First-principles data

Within HSE06, the Ge$_{Al}$ defect in TaAl [I4$_1$/amd, no. 141] (1 out of 18) is found to have a ΔE$_{sub}$ of 0.18 eV. Within r2SCAN, Ge substituting for Sn in Ba2ZnSn [P21/m] (1 in 8) is found to have a ΔE$_{sub}$ of 0.35 eV. Within r2SCAN, the Re$_{Mo}$ defect in Ti$_2$MoPd [P4/mmm, no. 123] (1 out of 8) is found to have a ΔE$_{sub}$ of -0.76 eV. Within r2SCAN, the Ge$_{Si}$ defect (8-fold site) in Nb$_5$Si$_4$ [P6$_3$/mcm, no. 193] (1 out of 16) is found to have a ΔE$_{sub}$ of 0.64 eV. The Mg$_{Li}$ defect in Li$_2$SrSnSe$_4$ [I$\bar{4}$2m, no. 121] (1 out of 8) was studied in HSE06 (remark: doubtful: it includes the strain energy of another functional's geometry), where its ΔE$_{sub}$ equals 1.40 eV. Within r2SCAN+D3(BJ), the Y$_{Hf}$ defect in ordered Hf$_{0.25}$Zr$_{0.75}$S$_{0.25}$Te$_{1.75}$ [P3m1, no. 156] (1 out of 4) is found to have a ΔE$_{sub}$ of -0.80 eV. Lu substituting for Sc in a sheet of ScI3 (1 in 8) was studied in PBEsol, where its ΔE$_{sub}$ equals -0.28 eV. Nb substituting for Al in AgAlO2 [P63/mmc] (1 in 8) was studied in SevenNet-0 (machine-learned potential) (remark: doubtful), where its ΔE$_{sub}$ equals 1.98 eV. The In$_{Cd}$ defect (site 2 of 5) in Cd$_5$ZnS$_3$Te$_3$ [Cm, no. 8] (1 out of 15) was studied in r2SCAN (remark: doubtful), where its ΔE$_{sub}$ equals 0.97 eV. Within r2SCAN+SOC, Cd substituting for Al in AuAl [P-31m] (1 in 18) (remark: doubtful: it includes the strain energy of another functional's geometry) is found to have a ΔE$_{sub}$ of 0.89 eV. The Se$_{S}$ defect (site 1 of 2) in KIrS$_2$ [R3m, no. 160] (1 out of 14) was studied in rev-vdW-DF2, where its ΔE$_{sub}$ equals 0.65 eV. Within BLYP, Na substituting for Cu in delafossite LaCuO2 [R-3m] (1 in 8) (remark: doubtful: it includes the strain energy of another functional's geometry) is found to have a ΔE$_{sub}$ of -1.14 eV. Ga substituting for Mo in α-MoB2 [P6/mmm] (1 in 8) was studied in PBEsol, where its ΔE$_{sub}$ equals 2.89 eV. Within PET-OMat-S (machine-learned potential), Te substituting for Cl in NaCl [Immm] (under +0.75% of biaxial strain in the (110) plane, 1 in 16) is found to have a ΔE$_{sub}$ of 3.99 eV. The O$_{N}$ defect in Hf$_3$ZrCN$_3$ [Pm$\bar{3}$m, no. 221] (1 out of 12) was studied in r2SCAN, where its ΔE$_{sub}$ equals -1.27 eV. The Hg$_{Mg}$ defect in MgLa$_2$Cu$_4$Si$_3$ [P$\bar{4}$m2, no. 115] (1 out of 4) was studied in HSE06, where its ΔE$_{sub}$ equals 0.28 eV.